First-principles data

binary-encounter-Bethe (BEB) theory on G0W0 levels//ωB97X-D3(BJ) predicts that gaseous MoCl2(NH2) (name: amidodichloromolybdenum) (remark: not checked against measurements) has a total ionisation cross section σ_ion for 10 eV electrons of 0.176 Å², a total ionisation cross section σ_ion for 12 eV electrons of 0.765 Å², a total ionisation cross section σ_ion for 15 eV electrons of 3.06 Å², a total ionisation cross section σ_ion for 20 eV electrons of 6.72 Å², a total ionisation cross section σ_ion for 30 eV electrons of 11.3 Å² and a total ionisation cross section σ_ion for 50 eV electrons of 14.8 Å².
binary-encounter-Bethe (BEB) theory on Hartree-Fock orbitals with an ωB97M-V threshold predicts that gaseous MgCp(OtBu) (name: (tert-butoxo)(cyclopentadienyl)magnesium) (remark: not checked against measurements) has a total ionisation cross section σ_ion for 10 eV electrons of 0.674 Å², a total ionisation cross section σ_ion for 12 eV electrons of 1.95 Å², a total ionisation cross section σ_ion for 15 eV electrons of 4.20 Å², a total ionisation cross section σ_ion for 20 eV electrons of 9.64 Å², a total ionisation cross section σ_ion for 30 eV electrons of 17.7 Å² and a total ionisation cross section σ_ion for 50 eV electrons of 24.5 Å².